Compound  Symmetry  Case  Method  Remark  Result
4H-SiC  P6_3mc  O(i)–N(C) pair, 4H polytype, charge -1, on the C site with 4 Si at 1.89 Å, atom: Si with 1 O at 1.69 Å, 3 C at 1.92 to 1.94 Å and 1 N at 2.07 Å, 1.7 Å from the defect  DFT (r2SCAN)  -  ground-state partial charge on silicon from Bader analysis 2.81 e; change in Si Bader charge relative to the perfect crystal 0.08 e
Si(100)-(2×1), with one H on each dimer atom  -  Si atom (in C6H15O3Si; bonded to 3 O, and to Si of the surface) of the adsorbed product of the step Si-H* + Si(OEt)4 → Si-Si(OEt)3* + EtOH, coverage 0.85 per nm²  r2SCAN on r2SCAN+rVV10 geometries  the product may have lower forms  initial-state Bader charge of Si (no core hole) 2.48 e; q_Bader(Si) with the core hole (hole charge included) 2.12 e; Bader electrons gained by the adsorbate upon core-hole creation (overestimates the charge transfer) 0.86
dried a-SiO2 slab with a free OH coverage of 1.4 nm⁻² and strained Si exposed at the surface  -  Si atom (in C3H7Cl2Si; bonded to C and 2 Cl, and to O of the surface) of reacted Si(nPr)Cl3 (split into C3H7Cl2Si (on O) and Cl (on Si)), adsorption density 0.69 nm⁻²  r2SCAN on r2SCAN+rVV10 geometries  one small patch, and a learned potential made the glass; the surface is metastable, as it has a lower form; other products may be lower  initial-state Bader charge of Si (no core hole) 2.94 e; q_Bader(Si) with the core hole (hole charge included) 2.41 e; Bader electrons gained by the adsorbate upon core-hole creation (overestimates the charge transfer) 0.22
bare, unpassivated (10-10) AlN  -  Si atom (in C2H7Si; bonded to H and 2 C, and to N of the surface) of reacted SiHMe3 (split into C2H7Si (on Al and N) and CH3 (on Al)), adsorption density 1.08 nm⁻²  r2SCAN on r2SCAN+rVV10 geometries  other products may be lower  initial-state Bader charge of Si (no core hole) 2.80 e; q_Bader(Si) with the core hole (hole charge included) 2.01 e; Bader electrons gained by the adsorbate upon core-hole creation (overestimates the charge transfer) 0.43
clean (0001) surface of β-Si3N4  -  surface Si atom (bonded to 3 N, and to O of the adsorbate; 1.7 Å below the adsorbate-free surface's top heavy atom; one of 2 alike) beside reacted O3 (split into O (on Si) and O2 (on N and Si)), adsorption density 0.67 nm⁻²  r2SCAN on r2SCAN+rVV10 geometries  the surface is metastable, as it has a lower form; other products may be lower  initial-state Bader charge of Si (no core hole) 3.12 e; q_Bader(Si) with the core hole (hole charge included) 3.16 e; max–min spread in initial-state Si 2p3/2 chemical shifts among like atoms 0.54 eV
Si2N2O  Cmc21  O on N's site next to a vacancy of Si, charge -3  DFT (r2SCAN)  -  Bader atomic charge at a single Si site (distance to defect centre: 0.8 Å) 3.19 e; Bader atomic charge at a single O site (distance to defect centre: 0.9 Å) -1.63 e; Bader atomic charge at a single O site (distance to defect centre: 2.0 Å) -1.62 e; Bader atomic charge at a single N site (distance to defect centre: 2.1 Å) -2.30 e; Bader atomic charge at a single O site (distance to defect centre: 2.2 Å) -1.63 e; Bader atomic charge at a single Si site (distance to defect centre: 2.5 Å) 3.17 e
(2×1)-reconstructed Si0.5Ge0.5(100) with each dimer atom capped by a single H  -  surface Si atom (bonded to H and 2 Ge, and to O of the adsorbate; 0.3 Å above the adsorbate-free surface's top heavy atom) beside adsorbed atomic O, adsorption density 0.82 nm⁻²  r2SCAN on r2SCAN+rVV10 geometries  one random arrangement of the alloy; a bond of the surface opens  initial-state Bader charge of Si (no core hole) 1.74 e; q_Bader(Si) with the core hole (hole charge included) 0.97 e
amorphous HfO2/amorphous SiO2 stack sandwiched between TiN(001) electrodes with 1.7 additional oxygen atoms/nm²  -  Si atom (bonded to 4 O at 1.60 to 1.68 Å; 3.1 Å into the amorphous SiO2 from the electrode's outer plane) in a stack  DFT (r2SCAN)  one small model of the interface  ground-state atoms-in-molecules (AIM) charge on Si 3.34 e; electron accumulation on the atom upon its core ionization, counted over bands within approx. 1 eV of the Fermi level 0.00
monoclinic HfO2  P21/c  Si on Hf's site next to Si on Hf's site, charge 0, atom: Si with 5 O at 1.72 to 1.91 Å, part of the defect  DFT (r2SCAN)  -  ground-state partial charge on silicon from Bader analysis 3.18 e
gaseous disilazane  -  Si atom (bonded to 3 H and N; one of 2 alike), isolated gas-phase molecule  r2SCAN on r2SCAN+rVV10 geometries  -  initial-state Bader charge of Si (no core hole) 2.73 e; q_Bader(Si) with the core hole (hole charge included) 2.16 e
Ir(111), with a quarter layer of O in fcc hollows (2×2)  -  Si atom (in C6H15O3Si; bonded to 3 O, and to O of the surface) of reacted Si(OEt)4 (split into C6H15O3Si (on Ir and O) and C2H5O (on Ir)), coverage 0.98 per nm²  r2SCAN on r2SCAN+rVV10 geometries  other products may be lower  initial-state Bader charge of Si (no core hole) 3.19 e; q_Bader(Si) with the core hole (hole charge included) 3.38 e; Bader electrons gained by the adsorbate upon core-hole creation (overestimates the charge transfer) 0.60
bare, unpassivated (100) TiN  -  Si atom (bonded to 2 H and 2 Cl, and to N of the surface) of intact adsorbed SiH2Cl2, adsorption density 0.86 nm⁻²  r2SCAN on r2SCAN+rVV10 geometries  at best metastable, as a reacted form is lower  initial-state Bader charge of Si (no core hole) 2.78 e; q_Bader(Si) with the core hole (hole charge included) 1.80 e; Bader electrons gained by the adsorbate upon core-hole creation (overestimates the charge transfer) 1.04
adsorbate-free Ru (0001) facet  -  Si atom (bonded to 2 F, and to 3 Ru of the surface) of intact adsorbed SiF2, adsorption density 0.99 nm⁻²  r2SCAN on r2SCAN+rVV10 geometries  -  initial-state Bader charge of Si (no core hole) 1.94 e; q_Bader(Si) with the core hole (hole charge included) 1.36 e; Bader electrons gained by the adsorbate upon core-hole creation (overestimates the charge transfer) 1.43
bare a-InGaZnO4  -  Si atom (bonded to H and 3 N, and to O of the surface) of intact adsorbed SiH(NMe2)3, adsorption density 0.86 nm⁻²  r2SCAN on r2SCAN+rVV10 geometries  one small patch, and a learned potential made the glass; at best metastable, as a reacted form is lower; a bond of the surface opens  initial-state Bader charge of Si (no core hole) 2.97 e; q_Bader(Si) with the core hole (hole charge included) 2.64 e; Bader electrons gained by the adsorbate upon core-hole creation (overestimates the charge transfer) 0.29
bare NiSi(010), in the setting Pnma, whose b is the shortest axis  -  surface Si atom (bonded to 4 Ni and Si, and to C of the adsorbate; 0.2 Å above the adsorbate-free surface's top heavy atom; one of 2 alike) beside reacted AlMe3 (split into C2H6Al (on Ni and Si) and CH3 (on Si)), coverage 0.89 per nm²  r2SCAN on r2SCAN+rVV10 geometries  the thin slab distorts; the surface is metastable, as it has a lower form; other products may be lower  initial-state Bader charge of Si (no core hole) 0.96 e; q_Bader(Si) with the core hole (hole charge included) 0.03 e; max–min spread in initial-state Si 2p3/2 chemical shifts among like atoms 0.13 eV